First-principles data

## ZnSb2O4 (P42/mbc), neutral O vacancy (next to 2 Sb and 1 Zn), 28-atom cell
PBE results
average outward movement of the atoms coordinating the defect site: -0.069 Å
displacement d_max of the most displaced host atom: 0.213 Å

## TiHfSr2O6 (I4/m), neutral hafnium antisite on the titanium site, periodic cell with 40 atoms
PBE results
average outward movement of the atoms coordinating the defect site: 0.070 Å
displacement d_max of the most displaced host atom: 0.131 Å

## AlCoFe2 (P4/mmm), neutral vacancy on the cobalt sublattice, periodic cell with 32 atoms
PBE results
average outward movement of the atoms coordinating the defect site: -0.010 Å
displacement d_max of the most displaced host atom: 0.087 Å

## Zr5C2N3 (R-3m), neutral vacancy on the nitrogen sublattice (site 2 of 2), periodic cell with 40 atoms
PBE results
average outward movement of the atoms coordinating the defect site: 0.058 Å
displacement d_max of the most displaced host atom: 0.064 Å

## TaScO4 (C2/c), neutral vacancy on the tantalum sublattice, periodic cell with 24 atoms
PBE results
average outward movement of the atoms coordinating the defect site: 0.306 Å
displacement d_max of the most displaced host atom: 0.358 Å

## Heusler AlRu2Ti (Fm-3m), neutral titanium antisite on the ruthenium site, periodic cell with 32 atoms
r²SCAN results
average outward movement of the atoms coordinating the defect site: 0.091 Å
displacement d_max of the most displaced host atom: 0.095 Å

## Cu10CaSr (P6/mmm), neutral calcium antisite on the copper site (site 1 of 3), periodic cell with 36 atoms
PBE results
average outward movement of the atoms coordinating the defect site: 0.153 Å
displacement d_max of the most displaced host atom: 0.194 Å

## GeSi15 (Cm), neutral Si vacancy (site 7 of 15), 48-atom cell
r²SCAN results
average outward movement of the atoms coordinating the defect site: -0.517 Å
displacement d_max of the most displaced host atom: 1.855 Å

## cubic BAs (F-43m), neutral B-on-As antisite, 54-atom cell
PBE results
average outward movement of the atoms coordinating the defect site: -0.246 Å
displacement d_max of the most displaced host atom: 0.246 Å

## Al6Cu2Ru (P-3m1), neutral aluminum antisite on the copper site, periodic cell with 36 atoms
PBEsol results
average outward movement of the atoms coordinating the defect site: 0.136 Å
displacement d_max of the most displaced host atom: 0.230 Å

## Ti3LiS6 (P-3m1), neutral vacancy on the titanium sublattice (site 1 of 2), periodic cell with 30 atoms
PBE+D3(BJ) results
average outward movement of the atoms coordinating the defect site: -0.025 Å
displacement d_max of the most displaced host atom: 0.057 Å

## Pb2SeTe (P-1), neutral selenium antisite on the tellurium site, periodic cell with 32 atoms
PBEsol results
average outward movement of the atoms coordinating the defect site: -0.103 Å
displacement d_max of the most displaced host atom: 0.133 Å